Computed values

- BiAlSb2S6 (space group R3m, #160): r²SCAN+D3(BJ)-ATM (remark: doubtful) mean electron mass 0.29 m_e